Relaxed structures from a DFT study of Zn on Al's site at the As core of the 90° Shockley partial in AlAs (F-43m)

They can include metastable forms and reference structures, such as a clean host or a free molecule. Learned potentials proposed many of the starting structures, and made any amorphous part.

The defect in the dipole's cell (Al287As288Zn, charge +1), relaxed in r2SCAN:
576
Lattice="19.6482 -19.728 0.0167 22.0094 19.728 -0.0284 0 0 16.0645" pbc="T T T"
Al 22.731 -16.021 0.017
As 15.682 -13.563 0.01
As 22.632 -13.561 0.009
Al 18.005 -12.74 0.01
As 10.989 -10.272 0.02
Al 20.3 -9.455 0.004
As 20.34 -6.991 0.001
As 27.231 -6.994 0.002
Al 22.66 -6.161 0
Al 29.541 -6.198 0.023
Al 8.617 -6.131 0.015
As 36.277 -3.795 -0.007
As 8.534 -3.663 0.017
As 29.615 -3.741 0.023
Al 3.818 -2.867 0.013
Al 1.109 0.417 0.017
As 35.475 2.831 0.013
As 21.193 2.874 -0.009
Al 23.532 3.712 -0.007
Al 37.794 3.699 -0.015
Al 16.681 3.753 -0.005
As 30.65 6.117 0.032
As 16.742 6.192 0.004
As 23.637 6.171 -0.003
Al 19.049 7 -0.002
Al 25.973 6.984 0.005
Al 32.987 6.963 0.005
As 12.156 9.437 -0.009
As 19.065 9.45 0.005
As 26.003 9.451 0
Al 14.459 10.234 0.03
Al 21.369 10.281 -0.004
Al 28.331 10.276 0.011
As 21.326 12.741 -0.008
As 28.306 12.747 -0.006
Al 16.721 13.49 -0.004
Al 23.634 13.565 -0.012
As 23.519 16.025 -0.023
Al 18.883 16.831 -0.023
As 3.454 -0.418 0.08
Al 7.988 0.432 0.063
Al 30.66 3.627 0.122
As 14.428 12.674 0.078
Al 31.933 -2.973 0.233
Al 14.073 0.637 0.162
As 32.455 -0.584 0.77
Al 11.521 0.646 1.53
As 34.775 -0.62 1.733
As 12.252 -3.604 1.869
As 28.861 -0.49 1.944
Al 24.375 0.423 1.934
As 10.962 2.983 1.937
As 16.98 -16.847 2.013
Al 19.29 -16.019 2.02
As 19.174 -13.561 2.016
As 26.064 -13.52 1.994
Al 14.479 -12.766 2.018
Al 21.482 -12.739 2.016
As 14.48 -10.282 2.013
As 21.45 -10.28 2.01
As 28.336 -10.265 1.998
Al 16.814 -9.457 2.015
Al 30.65 -9.506 2.01
Al 9.826 -9.416 2.033
Al 23.754 -9.448 2.011
As 30.642 -7.079 2.016
As 16.858 -6.984 2.016
As 23.785 -6.993 2.006
As 9.838 -6.918 2.022
Al 19.197 -6.169 2.01
Al 26.094 -6.182 2.005
Al 12.188 -6.096 1.956
As 5.04 -3.671 2.027
As 19.33 -3.704 2.012
As 26.189 -3.728 1.997
Al 35.139 -3.041 2.016
Al 14.68 -2.856 1.976
Al 21.673 -2.864 2
Al 28.49 -2.908 2.011
As 15.191 -0.428 2.044
As 22.014 -0.413 1.98
Al 17.51 0.422 2.001
Al 39.325 0.428 1.973
As 4.231 2.869 2.003
As 17.755 2.873 2.002
As 24.696 2.874 1.99
Al 34.167 3.589 2.019
Al 20.073 3.708 2.001
Al 27.075 3.67 2.002
Al 6.482 3.766 1.972
Al 13.236 3.827 1.999
As 27.144 6.144 2.007
As 34.158 6.09 2
As 13.294 6.249 2.006
As 20.176 6.164 2.006
Al 8.704 7.03 1.959
Al 15.608 7.001 2.014
Al 22.492 6.999 2.005
Al 29.493 6.952 2.049
As 15.614 9.438 2.031
As 29.513 9.443 2.02
As 22.524 9.461 2.005
Al 17.912 10.26 2.014
Al 24.843 10.287 2.006
As 17.87 12.71 2.015
As 24.815 12.754 2
Al 20.16 13.551 2.001
Al 27.135 13.59 2.004
As 20.042 16.008 1.986
Al 22.328 16.849 1.984
As 22.005 19.304 1.991
Al 32.929 -6.281 2.126
Al 7.362 -2.798 2.058
Al 4.66 0.427 2.057
As 31.791 2.783 2.14
As 7.058 -0.343 2.182
As 32.877 -3.852 2.278
Zn 31.073 0.435 2.515
As 11.818 -0.421 3.737
Al 11.179 -2.809 3.933
As 38.114 -0.423 3.92
Al 27.717 0.398 3.876
Al 35.719 0.409 3.865
As 20.449 -16.855 4.026
Al 22.745 -16.024 4.032
As 15.678 -13.572 4.021
As 22.631 -13.569 4.024
Al 18.002 -12.747 4.022
Al 24.923 -12.736 4.019
As 10.991 -10.281 4.034
As 17.98 -10.283 4.019
As 24.884 -10.288 4.016
Al 20.301 -9.461 4.018
Al 27.184 -9.484 4.009
Al 13.316 -9.42 4.014
As 20.343 -6.998 4.014
As 27.184 -7.05 4.014
As 13.34 -6.925 3.994
Al 29.499 -6.322 4.023
Al 22.659 -6.164 4.012
Al 15.697 -6.139 4.019
Al 8.681 -6.03 4.034
As 29.481 -3.911 4.003
As 36.284 -3.771 4.044
As 15.799 -3.662 4.023
As 22.784 -3.705 4.007
As 8.709 -3.506 4.039
Al 3.801 -2.873 4.026
Al 18.187 -2.867 4.014
Al 25.105 -2.876 4.001
As 3.48 -0.417 4.032
As 18.542 -0.418 4.046
As 25.396 -0.423 3.977
Al 1.143 0.421 4.005
Al 14.089 0.429 4.042
Al 20.904 0.422 4.008
As 28.224 2.829 4.027
As 14.33 2.884 3.975
As 21.199 2.873 4.007
As 35.449 2.856 3.998
As 7.558 3.012 4.006
Al 16.634 3.706 4.006
Al 23.541 3.706 3.999
Al 37.787 3.69 3.985
Al 9.837 3.82 3.977
As 16.725 6.157 4.019
As 23.648 6.171 4.008
As 9.853 6.252 3.962
Al 12.15 7.039 4.009
Al 19.033 6.981 4.013
Al 25.983 6.994 4.011
Al 32.988 6.95 4.013
As 19.057 9.434 4.017
As 12.149 9.466 4.017
As 26.023 9.469 4.011
Al 14.466 10.22 4.045
Al 21.361 10.272 4.013
Al 28.354 10.311 4.02
As 21.32 12.731 4.008
As 28.36 12.802 4.007
Al 16.722 13.505 4.031
Al 23.627 13.559 4.004
As 23.507 16.018 3.993
Al 18.879 16.854 3.984
Al 30.647 3.609 4.117
As 30.647 6.104 4.082
As 14.448 12.65 4.087
Al 31.682 -3.006 4.288
Al 8.042 0.618 4.283
As 31.16 -0.612 4.823
Al 10.366 0.642 5.381
As 28.86 -0.621 5.789
As 34.798 -0.481 5.92
Al 39.304 0.417 5.932
As 10.975 2.961 5.941
As 16.961 -16.856 6.022
Al 19.278 -16.03 6.031
As 19.166 -13.569 6.032
As 26.063 -13.519 6.042
Al 14.51 -12.737 6.029
Al 21.476 -12.747 6.032
As 14.492 -10.262 6.018
As 21.443 -10.287 6.028
As 28.337 -10.265 6.019
Al 16.824 -9.45 6.024
Al 23.747 -9.457 6.022
Al 30.646 -9.489 6.044
Al 9.827 -9.419 6.041
As 16.867 -6.983 6.016
As 23.772 -7.005 6.023
As 9.84 -6.921 6.038
Al 19.203 -6.169 6.02
Al 26.082 -6.21 6.023
Al 12.187 -6.092 6.02
As 26.151 -3.763 6.021
As 5.015 -3.703 6.026
As 19.335 -3.707 6.014
As 12.248 -3.595 6.021
Al 28.461 -3.033 6.003
Al 21.677 -2.868 6.015
Al 35.12 -2.942 6.033
Al 7.326 -2.823 6.033
As 22.012 -0.418 6.015
Al 24.345 0.436 5.996
As 4.223 2.874 6.033
As 17.738 2.867 6.018
As 24.677 2.884 6.015
Al 20.066 3.699 6.014
Al 27.043 3.694 6.005
Al 34.272 3.682 6.044
Al 6.483 3.766 6.038
Al 13.248 3.767 5.966
As 13.291 6.203 6.001
As 20.172 6.158 6.02
As 27.132 6.162 6.026
As 34.195 6.152 6.021
Al 8.708 7.025 5.985
Al 15.598 6.988 6.026
Al 22.49 6.99 6.016
As 22.52 9.451 6.019
As 29.508 9.46 6.036
Al 17.913 10.245 6.026
Al 24.84 10.274 6.018
As 17.88 12.692 6.026
As 24.805 12.738 6.011
Al 20.162 13.556 6.013
Al 27.124 13.566 6.01
As 20.043 16.017 5.994
Al 22.331 16.856 5.999
As 22.017 19.315 5.976
As 30.641 -7.057 6.051
Al 32.945 -6.293 6.11
Al 14.658 -2.837 6.055
As 6.801 -0.413 6.139
As 15.006 -0.379 6.147
Al 4.508 0.418 6.084
Al 17.401 0.423 6.057
Al 29.477 6.977 6.06
As 15.611 9.428 6.051
As 32.907 -3.863 6.194
As 31.944 2.825 6.168
Al 32.569 0.433 6.491
As 10.352 -0.393 7.701
Al 10.861 -2.819 7.947
Al 27.936 0.411 7.906
Al 35.96 0.391 7.878
Al 9.871 3.798 7.947
As 20.438 -16.856 8.042
Al 22.731 -16.021 8.049
As 15.68 -13.565 8.041
As 22.633 -13.562 8.041
Al 18.004 -12.741 8.042
Al 24.916 -12.695 8.035
As 17.977 -10.275 8.037
As 24.897 -10.248 8.033
Al 20.3 -9.455 8.036
Al 13.322 -9.447 8.031
Al 27.205 -9.444 8.026
As 13.366 -6.968 8.008
As 20.34 -6.991 8.034
As 27.23 -6.995 8.033
Al 15.715 -6.167 8.029
Al 22.66 -6.161 8.032
Al 8.617 -6.132 8.048
As 36.279 -3.795 8.022
As 8.534 -3.663 8.05
As 15.847 -3.702 8.024
As 22.788 -3.697 8.028
As 29.606 -3.743 8.048
Al 3.818 -2.866 8.044
Al 18.212 -2.882 8.027
Al 25.114 -2.862 8.021
As 18.566 -0.434 8.02
As 25.542 -0.416 7.953
As 38.272 -0.435 7.974
Al 1.11 0.417 8.046
Al 20.895 0.424 8.011
As 35.476 2.826 8.038
As 7.634 2.889 8.021
As 21.193 2.874 8.024
As 28.24 2.854 8.002
As 14.354 3.032 8.017
Al 23.531 3.713 8.021
Al 37.799 3.699 8.017
Al 16.68 3.753 8.027
As 9.855 6.23 7.987
As 16.742 6.192 8.035
As 23.636 6.172 8.029
Al 12.158 7.005 8.011
Al 19.049 7 8.03
Al 25.971 6.984 8.034
Al 32.987 6.956 8.032
As 12.156 9.435 8.022
As 19.065 9.45 8.036
As 26.003 9.451 8.032
Al 21.369 10.281 8.027
Al 28.33 10.276 8.043
As 21.326 12.741 8.023
As 28.306 12.747 8.027
Al 16.723 13.488 8.028
Al 23.634 13.565 8.02
As 23.519 16.025 8.008
Al 18.886 16.829 8.008
As 10.988 -10.277 8.053
Al 29.541 -6.206 8.053
As 3.455 -0.418 8.111
Al 7.989 0.431 8.095
Al 30.639 3.623 8.121
As 30.649 6.11 8.068
Al 14.461 10.227 8.061
As 14.432 12.667 8.107
Al 14.071 0.636 8.193
Al 31.927 -3.014 8.259
As 32.487 -0.611 8.788
Al 11.518 0.646 9.564
As 34.789 -0.619 9.785
As 12.252 -3.606 9.901
As 16.983 -16.847 10.045
As 19.175 -13.56 10.048
As 26.064 -13.52 10.027
Al 21.483 -12.737 10.048
As 14.475 -10.29 10.045
As 21.452 -10.278 10.043
As 28.336 -10.265 10.03
Al 16.811 -9.461 10.047
Al 30.651 -9.51 10.042
Al 23.756 -9.445 10.043
As 30.644 -7.082 10.048
As 16.857 -6.987 10.048
As 23.789 -6.99 10.039
Al 19.195 -6.17 10.043
Al 26.099 -6.179 10.037
Al 12.187 -6.098 9.988
As 19.329 -3.705 10.045
As 26.195 -3.719 10.031
Al 14.679 -2.857 10.008
Al 21.672 -2.864 10.033
Al 28.506 -2.93 10.048
As 28.845 -0.472 9.974
As 22.011 -0.413 10.014
Al 17.507 0.422 10.033
Al 24.369 0.427 9.965
Al 39.331 0.429 10.001
As 4.231 2.869 10.035
As 17.754 2.873 10.034
As 24.691 2.877 10.022
As 10.962 2.983 9.97
Al 20.072 3.708 10.033
Al 27.066 3.675 10.032
Al 6.483 3.765 10.005
Al 13.236 3.827 10.032
As 27.14 6.146 10.04
As 34.148 6.074 10.033
As 13.295 6.249 10.038
As 20.175 6.164 10.038
Al 8.704 7.029 9.992
Al 15.609 6.999 10.047
Al 22.491 7 10.037
As 22.523 9.461 10.037
Al 17.913 10.258 10.046
Al 24.843 10.287 10.038
As 17.871 12.709 10.046
As 24.815 12.753 10.032
Al 20.161 13.549 10.032
Al 27.134 13.59 10.036
As 20.044 16.007 10.017
Al 22.331 16.848 10.015
As 22.008 19.304 10.022
Al 19.293 -16.018 10.052
Al 14.476 -12.775 10.051
Al 9.826 -9.419 10.065
As 9.838 -6.92 10.054
As 5.04 -3.67 10.059
Al 35.152 -3.05 10.051
Al 7.362 -2.798 10.09
As 15.188 -0.428 10.076
Al 4.66 0.427 10.089
Al 34.196 3.573 10.05
Al 29.488 6.951 10.081
As 15.615 9.436 10.064
As 29.512 9.441 10.052
Al 32.936 -6.3 10.157
As 7.058 -0.343 10.213
As 31.762 2.779 10.184
As 32.891 -3.869 10.299
Al 31.08 0.405 10.517
As 11.817 -0.421 11.77
Al 27.705 0.411 11.937
Al 35.747 0.412 11.917
As 24.885 -10.287 12.049
Al 27.185 -9.484 12.042
Al 13.315 -9.423 12.046
As 20.344 -6.997 12.046
As 27.185 -7.048 12.047
As 13.339 -6.928 12.026
Al 22.661 -6.163 12.045
As 29.49 -3.915 12.042
As 22.786 -3.704 12.039
Al 18.185 -2.868 12.046
Al 25.109 -2.877 12.038
Al 11.178 -2.81 11.965
As 25.395 -0.421 12.007
As 38.13 -0.425 11.951
Al 1.146 0.422 12.036
Al 20.899 0.423 12.04
As 14.329 2.883 12.007
As 21.198 2.874 12.039
As 35.455 2.855 12.039
As 7.559 3.012 12.038
Al 16.633 3.706 12.039
Al 23.539 3.709 12.034
Al 37.795 3.693 12.018
Al 9.838 3.821 12.01
As 23.646 6.173 12.041
As 9.854 6.253 11.995
Al 12.151 7.038 12.041
Al 19.033 6.98 12.046
Al 25.981 6.994 12.046
As 19.057 9.433 12.049
As 12.15 9.465 12.049
As 26.022 9.469 12.043
Al 21.361 10.272 12.046
As 21.321 12.731 12.04
As 28.359 12.802 12.039
Al 23.627 13.559 12.037
As 23.508 16.018 12.025
Al 18.885 16.85 12.017
As 20.451 -16.854 12.058
Al 22.746 -16.024 12.064
As 15.678 -13.572 12.054
As 22.632 -13.569 12.056
Al 18.003 -12.747 12.054
Al 24.924 -12.736 12.051
As 10.99 -10.285 12.066
As 17.98 -10.282 12.051
Al 20.301 -9.46 12.05
Al 29.502 -6.331 12.056
Al 15.696 -6.14 12.051
Al 8.681 -6.03 12.066
As 36.288 -3.774 12.081
As 15.798 -3.663 12.055
As 8.709 -3.507 12.071
Al 3.801 -2.873 12.058
As 3.482 -0.417 12.064
As 18.538 -0.417 12.077
Al 14.087 0.429 12.075
As 28.213 2.837 12.065
As 30.646 6.103 12.113
As 16.724 6.156 12.052
Al 32.99 6.946 12.051
Al 14.467 10.217 12.079
Al 28.353 10.311 12.052
As 14.451 12.647 12.123
Al 16.725 13.502 12.064
Al 30.63 3.616 12.19
Al 31.703 -3.04 12.306
Al 8.042 0.617 12.315
As 31.189 -0.622 12.843
Al 10.365 0.643 13.415
As 28.875 -0.616 13.821
As 16.867 -6.982 14.048
As 19.335 -3.706 14.045
Al 28.473 -3.036 14.046
Al 21.676 -2.868 14.048
As 34.814 -0.483 13.95
As 22.01 -0.418 14.044
Al 24.341 0.438 14.031
Al 39.312 0.419 13.968
As 24.676 2.885 14.048
As 10.975 2.961 13.974
Al 20.065 3.7 14.047
Al 13.249 3.767 13.999
As 13.291 6.204 14.034
Al 8.708 7.025 14.017
As 24.805 12.738 14.044
Al 20.162 13.555 14.047
Al 27.124 13.566 14.043
As 20.044 16.016 14.03
Al 22.332 16.856 14.032
As 22.022 19.315 14.007
As 16.963 -16.855 14.056
Al 19.28 -16.029 14.063
As 19.167 -13.568 14.065
As 26.063 -13.519 14.074
Al 14.51 -12.736 14.064
Al 21.477 -12.746 14.064
As 14.492 -10.262 14.051
As 21.444 -10.286 14.06
As 28.338 -10.265 14.052
Al 23.749 -9.456 14.055
Al 30.647 -9.489 14.077
Al 9.827 -9.419 14.074
Al 16.824 -9.45 14.057
As 30.642 -7.058 14.086
As 23.775 -7.003 14.055
As 9.84 -6.921 14.069
Al 32.944 -6.29 14.142
Al 19.203 -6.168 14.052
Al 26.085 -6.207 14.058
Al 12.187 -6.092 14.052
As 26.159 -3.758 14.054
As 5.015 -3.703 14.058
As 12.247 -3.595 14.053
Al 35.123 -2.942 14.069
Al 7.325 -2.823 14.066
Al 14.657 -2.837 14.087
Al 4.507 0.418 14.117
Al 17.4 0.423 14.09
As 4.223 2.874 14.065
As 17.738 2.867 14.05
Al 27.042 3.694 14.06
Al 34.272 3.682 14.086
Al 6.484 3.766 14.07
As 20.171 6.158 14.053
As 27.132 6.162 14.06
As 34.196 6.152 14.057
Al 15.598 6.989 14.06
Al 22.49 6.99 14.05
Al 29.476 6.979 14.097
As 15.611 9.429 14.086
As 22.52 9.451 14.052
As 29.508 9.461 14.065
Al 17.913 10.244 14.059
Al 24.84 10.274 14.051
As 17.88 12.691 14.06
As 32.907 -3.858 14.233
As 6.801 -0.413 14.172
As 15.005 -0.379 14.18
As 31.944 2.821 14.207
Al 32.598 0.433 14.553
As 10.351 -0.393 15.735
Al 35.964 0.394 15.917
As 13.367 -6.965 16.04
Al 10.861 -2.819 15.98
As 25.541 -0.418 15.977
As 38.276 -0.433 16.004
Al 20.897 0.423 16.044
Al 27.943 0.405 15.982
As 28.254 2.851 16.04
As 14.355 3.032 16.05
Al 9.87 3.799 15.979
As 9.855 6.23 16.02
Al 12.158 7.006 16.044
As 20.437 -16.856 16.075
Al 24.916 -12.694 16.067
As 17.978 -10.274 16.069
As 24.897 -10.248 16.065
Al 13.323 -9.444 16.064
Al 27.205 -9.443 16.059
Al 15.716 -6.166 16.061
As 15.848 -3.701 16.056
As 22.788 -3.698 16.058
Al 18.213 -2.881 16.059
Al 25.114 -2.862 16.056
As 18.567 -0.434 16.051
As 7.634 2.889 16.053
